According to DFT-PBEsol, willemite-II silicon nitride (-2.4% (111) biaxial strain) has a mean electron mass of 0.61 electron masses. In the lab, Si3N4 (amorphous) shows an electron mass of 0.5 m_e (film, approximate value).

At the PBE+D3(BJ) level, δ-GaSe (space group P63mc) shows a mean electron mass of 0.11 electron masses. Experiment gives GaSe (phase not stated) an electron mass of 0.5 m_e (in the basal plane, indirect-gap conduction band minimum).

According to DFT (r2SCAN), Al2LaLuO6 (space group P-3m1) has a mean electron mass of 0.40 electron masses.

According to DFT-PBE, AgScSe2 (space group R3m) has a mean electron mass of 0.68 electron masses.

At the DFT-PBE level, GaN5Sc4 (space group R-3m) shows a mean electron mass of 0.31 electron masses.

According to LAK, a nanosheet of BiSb5Se9 (uniaxial strain εyy = +2.4%, y in-plane and ⊥ shortest lattice vector) has a mean electron mass of 0.15 electron masses.

According to PW91, scandium aluminate (ScAlO3) (space group C2/c) has a mean electron mass of 2.62 electron masses.

According to DFT-PBE, Cl6CsRbZr (space group F-43m) (uniaxial ε_[110] = +1.6%, ε⊥ = 0) (remark: doubtful) has a mean electron mass of 2.55 electron masses.

According to GFN1-xTB (tight binding), GeN8Si5 (space group Pm) (-0.75% (001) biaxial strain) has a mean electron mass of 0.85 electron masses.

At the DFT-PBE level, AlBiFe2O6 (space group R3) shows a mean electron mass of 1.60 electron masses.

According to rev-vdW-DF2, Mo3Te8W (space group Imm2) (under 1.5 GPa pressure) (remark: doubtful) has a mean electron mass of 0.45 electron masses.

According to WC, Na2O3Pt (space group Fddd) (remark: doubtful: the k-points may have missed a band edge, or a crossing of bands) has a mean electron mass of 1.82 electron masses.

At the AM05 level, SnGeSi2O8 (space group Pmmm) (+1.5% uniaxial strain along [010]) shows a mean electron mass of 0.29 electron masses.

According to PW91, Mg2O6TiZr (space group Pmm2) has a mean electron mass of 0.49 electron masses.

At the DFT (r2SCAN) level, Bi2GeO6Zn (space group R3) (cell parameters taken from ZnBi2SnO6) shows a mean electron mass of 0.81 electron masses.

According to DFT (r2SCAN), lead titanate (PbTiO3) (space group Pm-3m) (cell parameters taken from PbHfO3) (remark: doubtful) has a mean electron mass of 0.81 electron masses.

At the PBE+D3(BJ) level, titanium trisulfide (TiS3) (space group P2_1/m) (remark: doubtful: the gap is so narrow that the bands may be inverted) shows a mean electron mass of 0.83 electron masses.

At the DFT-PBE level, SrMgF4 (space group R-3m) shows a mean electron mass of 0.50 electron masses.

According to GLLB-SC, Al3As2P (space group P3m1) (under +3% shear between [11-20] and [0001]) has a mean electron mass of 0.34 electron masses.

According to DFT-PBEsol, AlInLi2Te4 (space group I-4) has a mean electron mass of 0.49 electron masses.

According to revTPSS, GeO4Sn (space group Pnc2) (-3% (001) biaxial strain) has a mean electron mass of 0.21 electron masses.

According to DFT-PBEsol, a nanosheet of tin monosulfide (SnS) (cell parameters taken from SnSe) has a mean electron mass of 0.19 electron masses.

According to DFT-PBEsol, Cd7S4Se3 (space group R3m) has a mean electron mass of 0.08 electron masses.

According to DFT (LDA), LaTaO4 (space group P-4m2) (on the lattice of YTaO4) has a mean electron mass of 0.62 electron masses.